Computed values

r²SCAN predicts that the (0 1 0) surface of LiTl2IrO6 (P2_1/c, no. 14) has a surface energy of 0.80 J/m2.

Experiment gives Co (β (HCP), P63/mmc) a mean surface energy of 2.1 J/m². r²SCAN predicts that the (10-10) surface of hcp Co (P63/mmc) has a surface energy of 2.37 J/m2.

r²SCAN predicts that the (100) surface of Cu14ZnSi4 (I-42d) has a surface energy of 1.55 J/m2.

r2SCAN+rVV10 predicts that the (2 1 -3) surface of Se8S (C2, no. 5) has a surface energy of 0.25 J/m2.

r2SCAN+rVV10 predicts that the (1 -1 0) surface of (C2H6)(CH4)(HCl)2(PBrF2) (P1, no. 1) has a surface energy of 0.09 J/m2.

r²SCAN predicts that the (1 0 0) surface of Hf2SiN4 (Fd-3m, no. 227) has a surface energy of 1.51 J/m2.

r²SCAN predicts that the (01-12) surface of K4Dy3BiS8 (R-3m, no. 166) has a surface energy of 0.41 J/m2.

r²SCAN predicts that the (101) surface of CaTiN2 (I-42d) has a surface energy of 1.69 J/m2.

r²SCAN predicts that the (0 0 1) surface of HgTi2O5 (P-1, no. 2) has a surface energy of 0.26 J/m2.

r²SCAN predicts that the (2 0 1) surface of Ti2Mo2C3 (C2/m, no. 12) has a surface energy of 2.45 J/m2.

r2SCAN+rVV10 gives the (30-2) surface of NbO2 (P21/c) a surface energy of 1.24 J/m2.

r²SCAN predicts that the (0 0 1) surface of Sr3In4Ga2As6 (C2/c, no. 15) has a surface energy of 0.84 J/m2.

r²SCAN gives the (0 0 1) surface of B27 HfB a surface energy of 2.60 J/m2.

r²SCAN predicts that the (1 0 0) surface of Ga4BiSb3 (Pmn2_1, no. 31) has a surface energy of 0.44 J/m2.

r²SCAN gives the (01-18) surface of CuNbO3 (R-3c, no. 167) a surface energy of 0.88 J/m2.

r²SCAN predicts that the (0001) surface of Co3Mn10N13 (R3m, no. 160) has a surface energy of 1.13 J/m2.